DFT results

Within AM05, hexagonal Rh3CaSiGe (P-6m2) is found to have a computed band gap E_g of 0.00 eV.
Within GAM, monoclinic Tl2HSeBr (P2_1/m) ((001) in-plane biaxial strain of +2.4%, no out-of-plane cell relaxation) is found to have a computed band gap E_g of 1.61 eV.
Within hybrid DFT (HSE06), orthorhombic cesium titanium selenide (Cs2TiSe3) (Cmcm) (+1% isotropic strain within the (010) plane) is found to have a computed band gap E_g of 1.95 eV.
rhombohedral indium scandium oxide (In3ScO6) (R-3) (at the lattice parameters of Y3ScO6) was studied in DFT (PBEsol), where its computed band gap E_g equals 1.46 eV.